Computed values

optB88-vdW//rev-vdW-DF2 gives Ir(C2H4)2(acac) on Ir(111) with 7.4 O atoms nm⁻² preadsorbed (1.61 nm² cell, acac: acetylacetonate) (remark: the same calculation in rev-vdW-DF2 missed its lab check on clean surfaces) an energy of adsorption (negative = exothermic) of -1.67 eV.

vdW-DF2 predicts that TiBr4 adsorbed on TiN(111), with a full layer of NH in the places of the next N (coverage 1.08 per nm², intact) (remark: not checked against measurements; an idealized termination) has an adsorption energy, defined as E(adsorbate/surface) − E(surface) − E(free adsorbate) of -1.03 eV.

ωB97M-V//r2SCAN+rVV10 predicts that pyridine adsorbed on bare diamond(100), with symmetric dimers (2×1) (molecular adsorption, coverage 0.99 nm⁻²) (remark: the same calculation in r2SCAN+rVV10 missed its lab check) has an adsorption energy, defined as E(adsorbate/surface) − E(surface) − E(free adsorbate) of -6.32 eV.

ωB97M-V//r2SCAN+rVV10 predicts that BCl3 on the unhydroxylated, clean rutile GeO2(110) slab (molecular adsorption, coverage 0.93 nm⁻²) (remark: not checked against measurements; depends on the slab's thickness; at best metastable, as a reacted form is lower in r2SCAN+rVV10) has an adsorption energy, defined as E(adsorbate/surface) − E(surface) − E(free adsorbate) of -0.82 eV.

optB88-vdW//rev-vdW-DF2 gives CF2O_ads on rhodium (100) (remark: the same calculation in rev-vdW-DF2 missed its lab check; some starts fell apart, so it may be short-lived) an energy of adsorption (negative = exothermic) of -0.80 eV and a formation energy with H2O(g), CH4(g), HF(g) and H2(g) as reference species of 1.88 eV.

RPBE//rev-vdW-DF2 predicts that Al(N(CH3)2)2(iPr-amd) adsorbed on Al/Cu-terminated η2-CuAl(001) (axes b < c < a) (iPr-amd: N,N'-diisopropylacetamidinate) (remark: the same calculation in rev-vdW-DF2 missed its lab check) has an energy of adsorption (negative = exothermic) of -0.36 eV and an energy of formation from Al(s), CH4(g), NH3(g) and H2(g) of 11.36 eV.

r2SCAN+rVV10//rev-vdW-DF2 gives SiH2I2 adsorbed on Si-terminated IrSi(011) (axes b < a < c) precovered with 4.4 PF3 per nm² (slab cell with a surface area of 1.57 nm²) (remark: the same calculation in rev-vdW-DF2 missed its lab check on clean surfaces) an energy of adsorption (negative = exothermic) of -0.42 eV.

rev-vdW-DF2 gives CH3C(CH2)CH3 adsorbed on Al-terminated θ-CuAl2(001) precovered with 2.7 (Cp) per nm² (slab cell with a surface area of 1.83 nm²) (remark: this method missed its lab check on clean surfaces) an energy of adsorption (negative = exothermic) of -0.48 eV.